formula; symmetry; functional; compression modulus [GPa]; measured
LiMg₂Sc₂AsS₄; C2/m; r2SCAN+rVV10; 74; -
GeNbTe; P4/nmm; r2SCAN+rVV10; 56; -
Ge₂Te₃; R3̄; r2SCAN+D4; 15; -
Tm₂O₂(O₂); C2/m; r²SCAN; 174; -
ZnAl₅; P6₃/mmc; r²SCAN; 93; -
nitrogen(III) fluoride; P2₁3; r2SCAN+rVV10; 8; -
LiBiS₂; R3̄m; r²SCAN; 46; -
Ta₇W; Pm3̄; r²SCAN; 216; -
La₂GaGe₂; C2/m; r²SCAN; 66; -
Ti3Nb2Fe4CuAs5; I-4m2; r²SCAN; 172; -
CaCu₂O₂; I4₁/amd; r2SCAN+U; 93; -
TbInF₄; Cm; r²SCAN; 39; -
SrLaC4; Imma; r²SCAN; 74; -
NiZn2; Cmcm; r²SCAN; 144; -
V2SiO5; P-1; r²SCAN; 159; -
CaYZnGaAs₂O₂; R3m; r2SCAN+rVV10; 70; -
elemental silicon; -; r²SCAN; 97; bulk modulus 100 GPa (single crystal, 298 K, from single-crystal elastic constants)
RbPd₂S₃; R3̄m; r2SCAN+rVV10; 36; -
RbKPt; Pnma; r2SCAN+rVV10; 19; -
MgGe₃Te₄; R3̄m; r2SCAN+rVV10; 54; -
PaTa₂B₃O₁₂; Fddd; r²SCAN; 263; -
CdZnP4; Pc; r2SCAN+rVV10; 71; -
Ho8Bi3O8Te; C2/m; r²SCAN; 80; -
Ba₂CdTe₃; Pnma; r2SCAN+rVV10; 33; -
BiCu₇O₁₂; Im3̄; r2SCAN+U; 201; -
Re₃H; R3̄c; r²SCAN; 386; -
ScRhGe; Pnma; r²SCAN; 147; -
ordered Ga₀.₂₅Al₀.₇₅N; Pmn2₁; r²SCAN; 207; -
TiMo₃N₄; P6₃mc; r²SCAN; 320; -
Nb₅N₆; P6₃/mcm; PBEsol; 294; -
CaPtIr₂O₆; Cmmm; r²SCAN; 218; -
Sc₂RhIr; P4/mmm; PBEsol; 169; -